Computed values

Formula, Symmetry, Functional, Lattice thermal conductivity along the a axis at 300 K from the Boltzmann transport equation with r2SCAN [W m⁻¹ K⁻¹], "κ_lat,b (300 K, BTE, r2SCAN) [W m⁻¹ K⁻¹]", r2SCAN BTE lattice thermal conductivity along c at 300 K [W m⁻¹ K⁻¹], "Phonon mean free path at 50% cumulative lattice thermal conductivity at 300 K (BTE, r2SCAN) [nm]", Mean κ_lat at 300 K with no phonon–isotope scattering (r2SCAN phonon BTE) [W m⁻¹ K⁻¹], Four-phonon scattering fraction for heat-carrying modes at 300 K from the Boltzmann transport equation with r2SCAN [%]
La2OSe2, "P21/c, #14", r²SCAN+rVV10, 2.27, 2.88, 2.63, 34.0, 2.59, 4.7